{"compound": "the second intermediate in the aqueous cleavage of the Si-N bond of Si(NHSiH3)(OH)2-NHSiH3 (a cluster model of silicon nitride) by water (helped by NH3)", "system": "3 further explicit waters, etchant at 1 mol/L, associative path; at this point: adduct", "method": "B3LYP-D4/C-PCM", "distance between the central Si and the leaving N [Å]": 2.173}